At the r²SCAN level, Li2CdSiSe2Te2 (C2) shows an average electron effective mass of 0.20 mₑ.

At the LDA level, Nb2Ni4Al3Ge3 (I4/mmm) (at 20 GPa) shows a calculated band gap Eg of 0.00 eV.

At the HSE06 level, Li₆Cl₂IBr₃ (P1) (remark: doubtful: it includes the strain energy of another functional's geometry) shows a mixing energy relative to Li₃ClI₂ and Li₃ClBr₂ in the Imm2 structure of 3.605 meV/atom.

At the HSE06 level, PdAuPtSn₂ (P3m1) shows a DOS within ~0.2 eV of EF of 0.301 states/eV per atom, an elastic constant C11 of 159.8 GPa, an elastic constant C12 of 124.7 GPa, an elastic constant C13 of 93.11 GPa, an elastic constant C33 of 180.7 GPa and an elastic constant C44 of 0.25 GPa.

According to HSE06, Pt2B (Pnnm) has a DOS within ~0.4 eV of EF of 0.195 states/eV per atom, a Hill shear modulus of 65.78 GPa, a modulus of elasticity (Hill average) of 181.1 GPa, a highest Γ-point phonon frequency of the simulation cell of 601.0 cm-1, a Poisson's ratio (Voigt–Reuss–Hill average) of 0.376 and a polycrystalline longitudinal sound velocity of 4.400 km s⁻¹.

At the r2SCAN+D3(BJ)-ATM level, Y₅AlN₆ (Cmmm) (same cell size and shape as Sc₅AlN₆) shows a DOS within ~0.4 eV of EF of 0.065 states/eV per atom.

According to PBEsol, InGa₂N₂As (Imm2) (-0.75% isotropic strain within the (001) plane) (remark: without LO-TO splitting) has a highest phonon wavenumber at q = 0 (without LO–TO splitting) of 535 cm-1.

According to r²SCAN, SnHfSi₂O₈ (C2/m) (remark: without LO-TO splitting) has a highest phonon wavenumber at q = 0 (without LO–TO splitting) of 868 cm-1.

At the MACE-MPA-0 (machine-learned potential) level, HfZrSnN (P-6m2) shows a Hill shear modulus of 74.61 GPa, a modulus of elasticity (Hill average) of 194.0 GPa, an elastic constant C11 of 248.6 GPa, an elastic constant C12 of 113.8 GPa, an elastic constant C13 of 121.4 GPa and an elastic constant C33 of 245.8 GPa.

According to BLYP, MnRhF₆ (R-3) (same cell size and shape as CoRhF₆) has a DOS within ~0.2 eV of EF of 0.629 states/eV per atom, a spin polarisation near the Fermi level of 100 % and a largest atomic spin magnetic moment of 3.512 μB.

According to PBEsol, Hf₃ZrCN₃ (Immm) has an incompressibility of 271 GPa.

According to PBEsol, In₄SiGe₃O₁₄ (P1) has an average electron effective mass of 0.26 mₑ.

According to HSE06, MgSnP₂ (I-42d) has a highest Γ-point phonon frequency of the simulation cell of 367.4 cm-1.

According to PET-MAD-S 1.6 (machine-learned potential), Mg₂LaAgF₈ (I4/mmm) (remark: doubtful: the cell is unstable against strain in DFT) has an elastic constant C11 of 164.7 GPa, an elastic constant C12 of 21.73 GPa, an elastic constant C13 of 60.26 GPa, an elastic constant C33 of 243.2 GPa and an elastic constant C44 of -79.61 GPa.

At the r2SCAN+D4+SOC level, MgAt₂ (P4₂/nmc) shows a V/N of 44.4 Å³ per atom.

At the PET-OMat-S+D3(BJ) (machine-learned potential) level, CdGa₄Bi₄Te (R3m) shows a lowest optical phonon frequency at Γ (imaginary shown as negative) of 19.00 cm-1.